Calculated properties

formula & space group & theory & result \\
\hline
monoclinic AsP & C2/m, monoclinic & r²SCAN+rVV10 & monolayer ionization energy 6.04 eV; electron affinity of the monolayer 3.98 eV; layer thickness between outermost atomic planes 1.43 Å; strain ε of the layer when freed from the bulk -5.7 %; bulk layer spacing d 3.38 Å; shortest interlayer contact 3.01 Å \\
monoclinic Cs$_{2}$PuAs$_{2}$O$_{6}$ & C2/m, monoclinic & r²SCAN+rVV10 & monolayer ionization energy 4.41 eV; electron affinity of the monolayer 3.22 eV; monolayer total magnetic moment 4 μB per formula unit; layer thickness between outermost atomic planes 3.93 Å; bulk layer spacing d 7.11 Å; shortest interlayer contact 3.70 Å \\